{"formula": "AlN(10-10), with one NH2 on each top Al and one H on each top N", "case": "band of the Mo-Cl stretch of Cl bonded to Mo (one mode per cell) at the reacting site after the step N-H* + MoO2Cl2 → N-MoO2Cl* + HCl, 0.9 nm² cell", "xc": "rev-vdW-DF2", "remark": "not checked against measurements; the product may have lower forms; less sure, as it couples to atoms that were held", "IIR per cell (E ⊥ surface) [km/mol]": 7.0}
{"formula": "slab model of the tetragonal ZrO2 (001) surface (P42/nmc, free-standing, 8 cation layers)", "case": "clean slab, indexed to a 3.6 × 3.6 × 5.2 Å bulk cell", "xc": "r2SCAN+rVV10", "remark": "not checked against measurements", "eff. coordination no., cation layer 1 from the surface, avg. of both faces": 4.6, "eff. coordination no., cation layer 2 from the surface, avg. of both faces": 5.8, "eff. coordination no., cation layer 3 from the surface, avg. of both faces": 6.3, "eff. coordination no., cation layer 4 from the surface, avg. of both faces": 6.5}
{"formula": "a Ga dangling bond (backed by three N) near the interface of HfO2 on GaN(0001)", "case": "0.7 Å into the GaN from interface 1, the Ga face, (0001), of GaN against HfO2, total charge 0, reaction: Ga• + H2 → Ga-H + H", "xc": "RPBE", "remark": "one path at one site in one model; the end was held apart, and is no minimum; the released atom ends up bonded, not free; not checked against measurements", "relative energy of the final state (zero: separated neutral dangling bond and H2 gas molecule) [eV]": 1.56}
{"formula": "polar orthorhombic (Pca21) Hf0.5Zr0.5O2 with Ce on 6.25% of the cation sites", "case": "Hf15Zr15Ce2O64 SQS (one configuration), (001) film, in-plane strain -3% biaxial, single domain, long axis labelled 1, polarization axis labelled 3 with its sense taken from the fluorite parent", "xc": "r2SCAN+rVV10", "C33 at fixed internal atomic coordinates [GPa]": 456}
{"formula": "dissociative electron ionisation of an isolated SnH(NH2)2 molecule into SnH(NH2)⁺, neutral NH2 and 2 outgoing electrons", "xc": "ωB97M-V//ωB97X-D3(BJ)", "remark": "not checked against measurements", "thermochemical onset at 0 K [eV]": 10.06}
{"formula": "AlCl3 on the (0001) surface of low quartz, α-SiO2, with 9.7 F per nm²", "case": "molecular adsorption, coverage 0.70 nm⁻²", "xc": "ωB97M-V//r2SCAN+rVV10", "remark": "not checked against measurements", "Ead referenced to 0.5 Al2Cl6 [eV]": 0.01}
{"formula": "GaSb (gallium antimonide)", "case": "point defect Mn(Ga), chemical potentials referenced to the elemental phases", "xc": "hybrid DFT (HSE06)", "remark": "an unsure finite-size correction; a hybrid suits this metal reservoir poorly; not checked against measurements", "defect formation energy at mid-gap [eV]": -0.06, "favoured charge state with the Fermi energy at the middle of the band gap [e]": -1, "charge-state 0 formation energy (EF at the VB maximum) [eV]": 0.29, "charge-state -1 formation energy (EF at the VB maximum) [eV]": 0.39}
{"formula": "a-Al2O3 (7.2 OH/nm²)", "case": "reaction O-H* + Mo(PhEt)2 → O-Mo(PhEt)(PhEt·H)* (Mo(PhEt)2 = bis(ethylbenzene)molybdenum), cell footprint 2.22 nm², gas pressure set to 10 Pa", "xc": "transition-state theory on optB88-vdW//r2SCAN+rVV10", "remark": "r2SCAN+rVV10 missed its lab check on sticking probabilities; a lower path may exist; one patch of a glass that a learned potential made; other bonds change too; the product can fall back, so it assumes a further step that takes 1 s; the slab has a lower form", "log₁₀ of the net reaction rate per surface site (s⁻¹) at 150 °C, side reactions ignored": -3.4, "log₁₀ of the net reaction rate per surface site (s⁻¹) at 250 °C, side reactions ignored": -5.2, "log₁₀ of the net reaction rate per surface site (s⁻¹) at 350 °C, side reactions ignored": -7.0, "log₁₀ of the net reaction rate per surface site (s⁻¹) at 450 °C, side reactions ignored": -8.3}
{"formula": "gas-phase dissociative ionization e⁻ + Pt(CO)2(SMe2) → Pt(CO)(SMe2)⁺ + CO + 2 e⁻", "xc": "r2SCAN-D4//ωB97X-D3(BJ)", "remark": "not checked against measurements", "thermochemical onset at 0 K [eV]": 9.05}
{"formula": "GaN (wurtzite), La content 8.33% of cation sites", "case": "(0001) film, 0% biaxial strain, one Ga44La4N48 SQS", "xc": "DFT-LDA", "remark": "not checked against measurements", "longitudinal sound velocity v33^D [km/s]": 7.40}
{"formula": "Si-terminated bare CoSi2(111) surface (outermost trilayer Si-Co-Si)", "case": "surface Si atom (bonded to 3 Co, and to N of the adsorbate; 0.2 Å above the adsorbate-free surface's top heavy atom) beside intact adsorbed SiH2(NHtBu)2, adsorbate coverage of 0.91 per nm²", "xc": "r2SCAN on r2SCAN+rVV10 geometries", "remark": "at best metastable, as a reacted form is lower", "atoms-in-molecules (AIM) charge on Si in the ground state [e]": 0.76, "net Bader charge of the core-ionized silicon atom, core-hole charge included [e]": -0.04}
{"formula": "a single Mo adatom on Ta(110) with Bi in a quarter of its top layer", "xc": "r2SCAN+rVV10", "remark": "the adatom is metastable, as it's lower once it enters or rearranges the surface; the adatom is partly embedded, or the surface buckles under it; the added element's arrangement is assumed", "shortest interatomic distance to Ta at the equilibrium adsorption site (lowest in energy) [angstrom]": 2.38, "adatom z coordinate at its ground-state site, with the clean surface's topmost atom at z = 0 [angstrom]": 0.59, "net Bader charge at the lowest-energy adsorption site [e]": -0.42, "abs(ms) of the adatom from Hirshfeld partitioning, lowest-energy adsorption site [Bohr magnetons]": 0.00}